formula, symmetry, case, method, result
Y2Ru5InB2, P4/mbm, -, r2SCAN, reflectance (λ = 450 nm) 43 %; reflectance (λ = 550 nm) 38 %; reflectance (λ = 633 nm) 50 %; reflectance (λ = 650 nm) 53 %
V5Mn, Imma, -, r2SCAN, net spin moment 0.00 μB/atom
ZrRuSb, F-43m, 99Ru Mössbauer spectrum, r2SCAN, ruthenium isomer shift referenced to metallic ruthenium -0.27 mm/s; Ru quadrupole coupling constant 0.00 mm/s
sodalite-type Mg4P6N12S, -, -, GW (G0W0@r2SCAN), computed VBM–CBM gap 7.12 eV